1. tetragonal (P42/nmc) HfO2 with Mg on 3.12% of the cation sites and compensating vacancies on 1.56% of the O sites, clamped to the polar phase's (001) plane at +1% biaxial strain, in its own lowest orientation, one quasi-random Hf31MgO63 cell: LDA (remark: the same calculation in r2SCAN+rVV10 missed its lab check; the tetragonal cell is distorted, and is tetragonal only on average) energy relative to the polar Pca21 film 56.9 meV per formula unit
2. gas-phase reaction Rh(thd)(CO)2 + NH3 → Rh(NH2)(CO)2 + Hthd, thd: 2,2,6,6-tetramethyl-3,5-heptanedionato: ωB97M(2)//PBE0-D3(BJ) (remark: not checked against measurements) reaction enthalpy at 298 K 164.8 kJ/mol
3. polar orthorhombic Hf₀.₅Zr₀.₅O₂ (space group 29) with cation-site Gd at 12.5% and compensating O vacancies on 3.12% of the O sublattice, stress-free, one quasi-random Hf14Zr14Gd4O62 cell: r2SCAN+rVV10 effective coordination number of Gd 6.8, mean bond length of Gd 2.319 Å, effective coordination number of Hf 6.5, mean bond length of Hf 2.122 Å, effective coordination number of Zr 6.6, mean bond length of Zr 2.143 Å
4. single Ti vacancy in amorphous Ru₅₀Ti₅₀, mean over sites: RPBE on r2SCAN geometries (remark: not checked against measurements; a learned potential made the glass; only 1 site gave a value; sites were chosen for an easy hop of the host's atom) formation energy (against bulk Ti) 2.06 eV
5. polar orthorhombic (Pca21) Hf0.5Zr0.5O2 with Gd on 6.25% of the cation sites, Ge on 3.12% of the cation sites and compensating vacancies on 1.56% of the O sites, stress-free, one quasi-random Zr15Hf14Gd2GeO63 cell, uniform polarization reversal with the polar and spacer layers swapping roles: LDA (remark: not checked against measurements) switching barrier 38.3 meV per formula unit, energy of the reversed state relative to the start, with the dopants left in place 23.9 meV per formula unit, spontaneous polarization (half the charge switched along c) 48.5 μC/cm²
6. splitting of CH₂C(O)O* into co-products CH₂* and CO₂* on the (0001) face of cobalt: rev-vdW-DF2 (remark: not checked against measurements) reaction energy (each species adsorbed separately) 0.32 eV
7. Ce:HfO₂ (tetragonal P42/nmc, 12.5 cat.% Ce, clustered on adjacent cation sites), stress-free, Hf28Ce4O64 cell: r2SCAN+rVV10 (remark: this method missed its lab check; the tetragonal cell is distorted, and is tetragonal only on average) energy relative to the polar Pca21 phase 51.0 meV per formula unit
8. Al2Sc [Fd-3m], randomly placed Sc vacancies, 5.9 per 100 lattice sites, or 18% of the Sc sites, atoms at rest, averaged over directions: r2SCAN + Kubo-Greenwood on PBEsol geometries (remark: not checked against measurements) residual resistivity 91.8 μΩ cm, residual resistivity per defect concentration 16 μΩ cm per % of sites
9. dissociation of adsorbed SiFI₃ into adsorbed SiI₃ and an adsorbed F atom on Si-terminated PtSi(011) (axes b < a < c): RPBE//rev-vdW-DF2 (remark: not checked against measurements; a pose with a barely broken bond is lower) reaction energy (each species adsorbed separately) -1.47 eV
10. gaseous PdOCl⁻, anion of: chlorooxopalladium: ωB97M-V//ωB97X-D3(BJ) ground-state spin multiplicity 3
11. SiH(NMe2)3 adsorbed on amorphous SiO2 with 4.1 OH per nm², coverage 0.69 per nm², intact: r2SCAN+rVV10 (remark: one small patch, and a learned potential made the glass; the surface is metastable, as it has a lower form) deformation energy of the surface 0.30 eV, deformation energy of the adsorbate 0.18 eV, interaction energy of the deformed adsorbate and surface -1.73 eV, nonlocal dispersion term of the adsorption energy -0.56 eV
12. IrSi [Pnma, no. 62], glide by [010] on the (101) slip plane, between atomic planes 1.69 Å apart, axes b < a < c: RPBE on r2SCAN geometries (remark: not checked against measurements) unstable stacking fault energy (relaxed only along the normal) 1305 mJ/m²
13. diamond cubic Si [Fd-3m], interstitial Nb, in its lowest form at each charge: r²SCAN (remark: the spin is unsure) transition level above valence band (+2/+1) 0.00 eV, pressure coefficient of the transition level's height above the valence band (+2/+1) -15 meV/GPa, pressure coefficient of the transition level's depth below the conduction band (+2/+1) -3 meV/GPa [observed: Si (Fd-3m): defect level above the valence band 0.18 eV (single crystal, for Nb, double donor, interstitial, DLTS)]
14. the gas-phase dissociative electron attachment e⁻ + Zn(allyl)Cl → Zn(allyl)⁻ + Cl: B2GP-PLYP-D3(BJ)//ωB97X-D3(BJ) (remark: not checked against measurements) thermochemical threshold energy at 0 K 3.33 eV
15. an O vacancy with added H near the interface of amorphous HfO2 on amorphous In3GaZn2O8, 1.2 Å into the amorphous In3GaZn2O8 from interface 1: HISS (remark: one site in one model; the passivant doesn't stay bonded at the defect; not checked against measurements) binding energy (positive if bound) relative to a free H atom (charge +1 before and after) 3.63 eV, binding energy (positive if bound) relative to a free H atom (Fermi level at the CBM of amorphous In3GaZn2O8) 2.63 eV
16. amorphous Si3N4 with 4.3 NH2 and 4.3 NH per nm², inhibitor layer of chlorotrimethylsilane (bound by SiMe3Cl + H* → SiC3H9* + HCl), 1.16 nm² cell: optB88-vdW//r2SCAN+rVV10 (remark: r2SCAN+rVV10 missed its lab check on layers' densities and losses; one patch of a glass that a learned potential made; the slab has a lower form; this layer may not form) reaction energy per added molecule (from 0 to 0.9 per nm²) 0.01 eV, reaction energy per added molecule (from 0.9 to 1.7 per nm²) 0.04 eV
17. polar orthorhombic ZrO₂ (space group 29) with a cation-site Ce fraction of 6.25%, (001) film at +1% biaxial strain, one quasi-random Zr30Ce2O64 cell, uniform polarization reversal through the tetragonal structure: HSE06 on r2SCAN+rVV10 geometries calculated band gap (at the transition state) 4.13 eV
18. rutile-type TiO₂ with 4 substitutional Ga on the Ti sublattice and 2 vacancies on the O sublattice per 8-formula-unit cell, lowest arrangement found, stress-free, space group P1, the ideal rutile cell's axes a ≤ b, single domain at 0 K and fixed strain: r2SCAN+rVV10 with PBEsol's Born charges and ε∞ (remark: this method missed its lab check; the rutile cell is probably only metastable; undoped rutile TiO2 comes out much too soft) lowest principal static permittivity 21.2, middle principal static permittivity 25.2, highest principal static permittivity 36.3
19. amorphous MoO₃ with 4.1 × 10¹⁴ OH/cm² (model of Mo native oxide), reaction Hacac → acac* + H* (by O-H scission; Hacac = acetylacetone (enol)), 1.46 nm² cell, gas at 10 Pa: transition-state theory on HSE06-D3(BJ)//r2SCAN+rVV10 (remark: r2SCAN+rVV10 missed its lab check on sticking probabilities; a structure isn't fully relaxed; one patch of a glass that a learned potential made; the product can fall back, so it assumes a further step that takes 1 s; the product is barely a minimum; with estimated vibrations) log10 of the net rate per site in s⁻¹, ignoring competing reactions (150 °C) -8.4, log10 of the net rate per site in s⁻¹, ignoring competing reactions (250 °C) -9.6, log10 of the net rate per site in s⁻¹, ignoring competing reactions (350 °C) -10.3, log10 of the net rate per site in s⁻¹, ignoring competing reactions (450 °C) -10.9
20. the gas-phase reaction Ti(N(CH3)2)4 → TiH(N(CH3)2)3 + CH3NCH2: rev-vdW-DF2//PBE0-D3(BJ) (remark: not checked against measurements) reaction enthalpy at 298 K 185.3 kJ/mol
21. CHC/HfSi(210) adsorption system (Si-terminated surface, crystal axes chosen so that b < c < a): r2SCAN+rVV10//rev-vdW-DF2 (remark: the same calculation in rev-vdW-DF2 missed its lab check) formation energy (against CH4(g) and H2(g)) 3.16 eV
22. cleavage of the Ge–Si bond by aqueous OH⁻ in the GeH₃-SiH₃ cluster model of SiGe, 3 further explicit waters, etchant at 1 mol/L, direct path with no adduct: ωB97M-V/SMD//B3LYP-D4 (remark: this method missed its lab check; ωB97M-V's barriers for Ge and SiGe are far above those from measured etch rates) gas-phase electronic part of the Gibbs energy barrier at 25 °C 11.4 kJ/mol, continuum solvation part of the Gibbs energy barrier at 25 °C 46.2 kJ/mol, zero-point part of the Gibbs energy barrier at 25 °C 8.6 kJ/mol, thermal enthalpy part of the Gibbs energy barrier at 25 °C 0.7 kJ/mol, entropic (-TΔS) part of the Gibbs energy barrier at 25 °C 46.0 kJ/mol
23. hydrogenated a-SiC containing 42 atom % H (Si₄₀C₄₄H₆₀ supercell), one Xe atom, at one cell's lowest site, centred 2.22 Å from the nearest atom of the undisturbed glass, closest contact Xe to H 2.44 Å: r2SCAN on r2SCAN+rVV10 geometries (remark: not checked against measurements; the glass is a bond-switching model) solution energy (from the free gas, negative if bound) 1.00 eV
24. gas-phase dissociative electron attachment e⁻ + SiH2F(NsBu2) → SiHF(NsBu2) + H⁻: ωB97M-V//ωB97X-D3(BJ) (remark: not checked against measurements) thermochemical threshold energy at 0 K 3.30 eV
25. the reaction NHN* → NH* + N* on Ru(0001): r2SCAN+rVV10//rev-vdW-DF2 (remark: not checked against measurements) reaction energy (each species adsorbed separately) -2.45 eV
26. gaseous TiH2Cl⁻, triplet, anion of: chlorodihydridotitanium: ωB97M-V//ωB97X-D3(BJ) (remark: the singlet is spin-contaminated, so the true gap is probably about twice this) electronic energy of the singlet relative to the triplet 0.32 eV
27. V_O in amorphous In-Zn-O (In:Zn = 1:1 at. ratio), 162-atom sample no. 2: r²SCAN (remark: a learned potential made the glass; not checked against measurements; the RPA puts such levels lower in energy) transition level below conduction band (+2/0, between each charge's most stable site) -0.43 eV
28. reaction Rh(acac)(cod)* → Rh(cod)* + acac* on Rh(111) precovered with 5.1 H per nm², 1.57 nm² cell, acac: acetylacetonate, cod: 1,5-cyclooctadiene: r2SCAN+rVV10//rev-vdW-DF2 (remark: the same calculation in rev-vdW-DF2 missed its lab check on clean surfaces' barriers; DFT didn't follow the whole path; an earlier saddle may be higher; the slab's lower magnetic state isn't used; the clean surface's value is doubtful) energy of the transition state less that on the clean surface, both relative to the gas 0.02 eV
29. polar orthorhombic (Pca21) ZrO2 with Ti on 6.25% of the cation sites, (111) film at +1% biaxial strain, one quasi-random Zr30Ti2O64 cell, uniform polarization reversal through the tetragonal structure: LDA (remark: the same calculation in r2SCAN+rVV10 missed its lab check; real films switch at far lower fields) intrinsic coercive field from the path's steepest slope (forward) 8.3 MV/cm, intrinsic coercive field from the path's steepest slope (backward) 10.4 MV/cm
30. single W adatom on a 3% biaxially compressed W(110) surface: transition-state theory on RPBE with r2SCAN+rVV10's prefactor (remark: not checked against measurements) rate per path of hopping in the easiest direction (25 °C) 0.0011 s⁻¹, rate per path of hopping in the easiest direction (100 °C) 1.3 s⁻¹, rate per path of hopping in the easiest direction (250 °C) 3800 s⁻¹, rate per path of hopping in the easiest direction (400 °C) 320000 s⁻¹
31. V_O near the a-HfO₂/a-InGaZn₄O₇ interface, 3.1 Å into the amorphous HfO2 from interface 2, at a site bonded to 3 Hf + 1 Zn, Fermi level at the VBM of amorphous InGaZn4O7, against O2 molecules: HISS (remark: one site in one model; not checked against measurements) formation energy (charge +1) 1.83 eV, formation energy (charge 0) 6.07 eV
32. scission of SiClF₃* into SiClF₂* and F* on the (100) face of the δ phase of Ni₂Si terminated by Ni (axes b < a < c): harmonic transition-state theory on r2SCAN+rVV10//rev-vdW-DF2 (remark: the same calculation in rev-vdW-DF2 missed its lab check on barriers; DFT didn't follow the whole path) log10 of the forward rate constant in s⁻¹ (200 °C) 2.9, log10 of the forward rate constant in s⁻¹ (300 °C) 4.5, log10 of the forward rate constant in s⁻¹ (400 °C) 5.6, log10 of the backward rate constant in s⁻¹ (300 °C, per site at unit coverages) 1.6, log10 of the reaction probability per collision from the gas (300 °C) -6.1